Simulation summary

We ran r2SCAN+rVV10 on Zn3(AsO4)2·8H2O (space group C2/m, monoclinic) (at 300 K) and found that its four phonon percent of heat carrying phonons scattering is 6 and its tunnelling percent of conductivity is 16.

When a MoN/H-terminated diamond(001) Schottky contact is calculated with r2SCAN, the interface energy is 0.70 J/m².

When p-type conduction in ZrS2 (space group P6_3mc, hexagonal) is calculated with HSE06+SOC, the Seebeck coefficient at 300 K (doping 1e+21 per cm³) is 47 μV/K.

We ran r2SCAN+SOC on FeRh9Pt2 (space group P4/mmm, tetragonal) and found that its orbital moments (spins along c, Fe) is 0.043 μB and its orbital moments (spins along a, Fe) is 0.049 μB.

We ran r2SCAN on La6PdAu2C (space group P2_1/c, monoclinic) and found that its field gradient Vzz (Au) is 15.8 ×10²¹ V/m² and its field gradient's asymmetry (Au) is 0.94.

When an a-ErNbO4/Si3Ge gate stack is calculated with r2SCAN with hybrid band edges (remark: a learned potential made the glass; this method failed its lab check; 4f levels left out), the electron barrier is 0.602 eV.

We ran r2SCAN on Mg5AuIn (space group P4/mmm, tetragonal) and found that its field gradient Vzz (Au) is 6.12 ×10²¹ V/m², its field gradient's asymmetry (Au) is 0.00, its quadrupole coupling size (Au) is 81.0 MHz and its highest NQR line (Au) is 40.5 MHz.

When Au-197 Moessbauer spectrometry of La2Ag3Au2 (space group C2/m, monoclinic) is calculated with r2SCAN, the quadrupole splitting (Au) is 2.32 mm/s, the field gradient Vzz (Au) is 21.7 ×10²¹ V/m² and the field gradient's asymmetry (Au) is 0.23.

When Ti2CoIr2CuAl2 (space group P-4m2, tetragonal) is calculated with r2SCAN+SOC, the orbital moments (spins along c, Co) is 0.033 μB and the orbital moments (spins along a, Co) is 0.033 μB.

We ran r2SCAN+SOC on Mn2GaN (space group P6_3/mmc, hexagonal) and found that its magnetic anisotropy constant is 0.0061 MJ/m³ and its magnetic anisotropy energy is 0.0009 meV per magnetic atom.

We ran r2SCAN on Na6OsO6(O2) (space group P-1, triclinic) and found that its energy above hull is 12 meV/atom, its cohesive energy is 3.94 eV/atom, its density is 4.10 g/cm³ and its formation energy with spin-orbit coupling is -1.455 eV/atom.

We ran r2SCAN+rVV10 with HSE06 band edges on Sn replacing Bi (Sn_Bi) in Bi2S6O21 (space group P-1, triclinic) (site 2i at 0.09 0.09 0.27, in the growth that favours it most) and found that its formation energy with Fermi level at valence band top (charge +1) is -1.03 eV.

We ran r2SCAN on a neutral In vacancy (V_In) in Cu17In2 (space group R-3m, rhombohedral) (In-rich) (remark: ends as another defect, in which one Cu atom has moved into the empty site) and found that its formation energy is 1.5 eV.

When SrIrAs (space group P213) is calculated with r2SCAN, the quadrupole coupling size (Ir) is 481 MHz and the highest NQR line (Ir) is 240 MHz.

We ran r2SCAN+rVV10 on the 197Au Mössbauer spectrum of SrLaAuS3 (space group P21/m) and found that its quadrupole splitting (Au) is 2.97 mm/s, its field gradient Vzz (Au) is 27.9 ×10²¹ V/m² and its field gradient's asymmetry (Au) is 0.17.

We ran r2SCAN on SrAu6Ge (space group R-3m, rhombohedral) and found that its quadrupole coupling size (Au) is 213 MHz and its highest NQR line (Au) is 107 MHz.

We ran r2SCAN+rVV10 on Pb2HgO2Cl2 (space group C2/m, monoclinic) and found that its field gradient Vzz (Hg) is -58.7 ×10²¹ V/m², its field gradient's asymmetry (Hg) is 0.17, its quadrupole coupling size (Hg) is 549 MHz and its highest NQR line (Hg) is 276 MHz.

When the N-H pair (N_O–H_i) in rhombohedral LaAlO3 is calculated with PBE0, the transition level above valence band (+5/+4) is 0.72 eV and the transition level above valence band (0/-2) is 5.52 eV.

We ran r2SCAN on Mg2Ir2In (space group P4/mbm, tetragonal) and found that its quadrupole coupling size (Ir) is 189 MHz and its highest NQR line (Ir) is 94.5 MHz.

We ran r2SCAN on the 197Au Mössbauer spectrum of LaAu3F12 (space group R-3c) and found that its quadrupole splitting (Au) is -2.06 mm/s, its field gradient Vzz (Au) is -19.3 ×10²¹ V/m² and its field gradient's asymmetry (Au) is 0.14.

When p-type conduction in RbBrO3 (space group R3m, rhombohedral) is calculated with HSE06+SOC, the Seebeck coefficient at 900 K (doping 1e+18 per cm³) is 749 μV/K, the Seebeck coefficient at 900 K (doping 1e+19 per cm³) is 551 μV/K, the Seebeck coefficient at 900 K (doping 1e+20 per cm³) is 355 μV/K and the Seebeck coefficient at 900 K (doping 1e+21 per cm³) is 174 μV/K.

When SrMgAu2Zn2 (space group P-3m1, trigonal) is calculated with r2SCAN, the field gradient Vzz (Au) is 19.7 ×10²¹ V/m², the field gradient's asymmetry (Au) is 0.00, the quadrupole coupling size (Au) is 261 MHz and the highest NQR line (Au) is 130 MHz.

When an O self-interstitial (O_i) in Ca2Ta2O7 (space group C2/m, monoclinic) is calculated with r2SCAN with HSE06 band edges, the zero phonon line (hole capture at charge -1) is 3.17 eV, the relaxation energy (hole capture at charge -1) is 2.21 eV, the mean phonon energy (hole capture at charge -1) is 32 meV, the lower bound on the Huang Rhys factor (hole capture at charge -1) is 69.6, the classical barrier to nonradiative capture (hole capture at charge -1) is 0.10 eV and the emission peak if radiative (hole capture at charge -1) is 0.96 eV.

When Gd replacing Mg (Gd_Mg) in hexagonal Mg3BN3 (site 2b at 0 0 0.25, in the growth that favours it most) is calculated with r2SCAN with HSE06 band edges, the formation energy with Fermi level at valence band top (charge +1) is -0.92 eV, the formation energy with Fermi level at valence band top (charge 0) is 1.55 eV and the formation energy with Fermi level at valence band top (charge -1) is 4.78 eV.